Simulation summary

Formula & Space group & Case & Method & Remark & Result \\
\hline
Nb3Cr2 & I4/mmm, tetragonal & - & DFT (r2SCAN) & - & mass density 8.299 g/cc; mean nearest-neighbour (NN) spacing 2.657 Å; lattice parameter along the a axis 3.111 Å; c lattice constant 15.82 Å; mean first-shell distance at the Nb site 2.870 Å \\
C8H5IN2O6 & P-1, triclinic & - & DFT (LDA) & - & calculated energy gap 1.97 eV \\
Ca2Au2Cu3 & C2/m, monoclinic & +2.4% uniaxial strain along [001] & DFT (PBEsol) & - & volume per atom 18.6 Å^3/atom \\
Ni2Ru3 & Immm, orthorhombic & - & AM05+SOC & - & density of states within about 0.2 eV of the Fermi energy 1.353 states/eV per atom \\
CaWF6 & Fm-3m, cubic & - & DFT (r2SCAN) & - & density of states within about 0.2 eV of the Fermi energy 1.882 states/eV per atom \\
NaVN2 & Fd-3m, cubic & - & DFT (LDA) & - & calculated direct gap Eg,dir 0.494 eV \\
Rb2CoF6 & Fm-3m, cubic & -2.4% uniaxial strain along [001] & AM05 & - & density of states within about 0.2 eV of the Fermi energy 0.899 states/eV per atom; spin polarization near the Fermi level -100 %; maximum local spin moment 0.818 μ_B \\
Ga3AlN3Sb & Pm, monoclinic & - & DFT (r2SCAN) & - & avg. NN distance at the Sb site (4 neighbors) 2.761 Å \\
Sc6O & P-31m, trigonal & -1.2% biaxial strain in the (0001) plane & r2SCAN+rVV10 & - & calculated energy gap 0.00 eV \\
PtFeCo6 & Cmmm, orthorhombic & - & DFT (LDA) & - & calculated energy gap 0.00 eV \\
ordered CoGe1.5Si0.5 & Aem2, orthorhombic & - & DFT (r2SCAN) & - & E_form -0.09 eV per atom \\
SrPdAs & P-6m2, hexagonal & - & DFT (r2SCAN) & - & bulk modulus B0 71 GPa \\
In3AsSb2 & P-3m1 & P3m1 order with 17% unlike pairs & hybrid DFT (HSE06) & doubtful: a label or description may not fit the structure that was computed & calculated energy gap 0.00 eV \\
CrV2ZnN & P4/mmm, tetragonal & on the lattice of CrFe2ZnN & DFT (PBEsol) & - & θD from the mean sound velocity 520.2 K \\
Tl2CdGeS4 & I-42m, tetragonal & - & hybrid DFT (HSE06) & doubtful: it includes the strain energy of another functional's geometry & E_form -0.50 eV per atom \\
YNiGe2 & Cmcm, orthorhombic & - & SG4 & - & volume per atom 17.2 Å^3/atom \\
ScGa3Al3Sb7 & R3m, rhombohedral & - & DFT (r2SCAN) & - & mass density 4.674 g/cc; mean nearest-neighbour (NN) spacing 2.680 Å; lattice parameter along the a axis 4.377 Å; c lattice constant 76.29 Å; avg. NN distance at the Sc site (4 neighbors) 2.832 Å \\
Ca2RuNbO6 & C2/m, monoclinic & - & DFT (r2SCAN) & - & density of states within about 0.2 eV of the Fermi energy 0.238 states/eV per atom; spin polarization near the Fermi level -99.69 %; maximum local spin moment 0.818 μ_B \\
GaAlPAs & Cm, monoclinic & on the lattice of InAlPAs & DFT (PBEsol) & - & calculated energy gap 0.80 eV \\
SnAl2O4 & Cmcm & - & DFT (r2SCAN) & - & E_form -2.42 eV per atom \\
InB3AsSb3 & Pmm2, orthorhombic & - & mTASK & - & calculated energy gap 0.00 eV \\
Y2Ir6B & Fm-3m, cubic & -1% biaxial strain in the (001) plane & DFT (r2SCAN) & - & density of states within about 0.2 eV of the Fermi energy 0.422 states/eV per atom; energy difference ΔE with respect to the unstrained lattice 3.976 meV per atom; mean in-plane normal stress in the tension-positive convention -4.263 GPa \\
C7H3IN4 & P2_1, monoclinic & at 4.5 GPa & rVV10 & - & calculated energy gap 1.82 eV \\
ZrNH & P4_2/mmc, tetragonal & - & LAK & - & density of states within about 0.4 eV of the Fermi energy 0.115 states/eV per atom \\
PdNi7 & P-6m2, hexagonal & - & EAM (force field) & - & C44 49.10 GPa; polycrystalline Poisson's ratio ν (Hill average) 0.318; polycrystalline longitudinal sound velocity 5.152 km s⁻¹; speed of sound (shear waves, polycrystal) 2.660 km s⁻¹; θD from the mean sound velocity 392.1 K \\
Zn2SnSiO6 & R3, rhombohedral & - & hybrid DFT (HSE06) & - & E_form -1.85 eV per atom \\
HfMnAuRh & F-43m, cubic & - & PET-OMat-S (machine-learned potential) & - & E_form -0.40 eV per atom \\
CaPdSi2Ge & I4mm & - & hybrid DFT (HSE06) & - & density of states within about 0.2 eV of the Fermi energy 0.257 states/eV per atom \\
Tl2VSCl5 & I4mm, tetragonal & +1% biaxial strain in the (001) plane & DFT (r2SCAN) & - & volume per atom 25.6 Å^3/atom \\
Sc2CrAuC & Cmmm, orthorhombic & spins up-up-down & hybrid DFT (HSE06) & doubtful & net magnetic moment μ 0.14 μB per atom \\
LaZn2Si2N & P4/mmm & - & DFT (PBEsol) & - & E_form -0.23 eV per atom \\
MgZrRuRh & P4/nmm, tetragonal & - & BEEF-vdW & - & calculated energy gap 0.00 eV \\